{"formula": "orthorhombic In2GaP3 (indium gallium phosphide)", "sg": "No. 71", "xc": "SCAN", "calculated E_gap [eV]": 0.00}
{"formula": "cubic intermetallic TaRh", "sg": "No. 221", "xc": "WC", "calculated E_gap [eV]": 0.00, "measured": "TaRh (phase not stated): band gap 0 eV (a metal, no gap)"}
{"formula": "X2-scandium oxyorthosilicate", "case": "+1.5% biaxial strain in the (001) plane", "xc": "DD-r2SCANH", "calculated E_gap [eV]": 7.42}
{"formula": "ε-dititanium nitride", "case": "-4.5% uniaxial strain along [001], other dimensions held", "xc": "HSE06", "calculated E_gap [eV]": 0.00}
{"formula": "Ba5As3", "sg": "P63/mcm", "case": "+3% biaxial strain in the (0001) plane", "xc": "PBEsol", "calculated E_gap [eV]": 0.00}
{"formula": "rhombohedral ordered PbBeS1.5Se0.5", "sg": "No. 160", "xc": "HSE06", "calculated E_gap [eV]": 1.31}
{"formula": "Ni2Cu2Al3", "sg": "I4mm", "case": "-2.4% biaxial strain in the (001) plane", "xc": "r2SCAN+rVV10", "calculated E_gap [eV]": 0.00}
{"formula": "tetragonal intermetallic MnNiGa2", "sg": "No. 123", "xc": "PBEsol", "calculated E_gap [eV]": 0.00}